Formula	Case	Method	Remark	C–O distance in the transition state, breaking bond [Å]	TS imaginary mode frequency with a frozen slab (absolute value) [cm⁻¹]	Total net Bader charge of the adsorbed species in the TS geometry [e]	Zero-point energy correction to the forward activation energy [eV]
reaction CO* → C* + O* on Al-terminated γ-TiAl(110) precovered with 17.5 Al per nm²	1.37 nm² cell	rev-vdW-DF2	-	1.82	393	-3.28	-0.03
HCHO(a) → CH₂(a) + O(a) on CoSi₂(110)-Co/Si	-	rev-vdW-DF2	-	1.84	386	-1.46	-0.07
reaction HCOOH* → HCO* + OH* on Ru(0001) precovered with 1.9 (MeCp) per nm²	1.59 nm² cell	rev-vdW-DF2	-	1.98	266	-0.85	-0.04
the reaction HCOOH* → HCO* + OH* on Mo(321) precovered with 7.2 Cl per nm²	1.11 nm² cell	rev-vdW-DF2	-	1.80	303	-0.95	-0.04
the reaction hfac* → CF3CCHC(CF3)O* + O* on Al/Cu-terminated θ-CuAl2(101)	hfac: hexafluoroacetylacetonate	rev-vdW-DF2	further bonds break past the saddle	1.84	440	-3.35	-0.07
C–O bond scission in cyclo[C(CH₃)(O)CHCHCHCH]* giving (MeCp)* + O* on Pt(111)	-	rev-vdW-DF2	-	1.97	356	-0.40	-0.06